Computed values

Calculations on an O atom (of a hydroxyl; neighbours Zn at 1.97 Å (which has 5 O), In at 2.13 Å (6 O); H at 0.984 Å; 0.98 Å from the defect) at interstitial H (charge +1; as a hydroxyl; nearest metals Zn at 2.3 Å, In at 2.6 Å, Ga at 2.6 Å, Zn at 2.7 Å and In at 3.0 Å) in non-crystalline InGaZnO₄ formed by cooling at 270 kelvin per picosecond with LAK on r²SCAN geometries (remark: such values missed their lab check; a learned potential made the glass) yield a C_Q(¹⁷O) of -4.84 MHz and an EFG asymmetry parameter η of 0.77.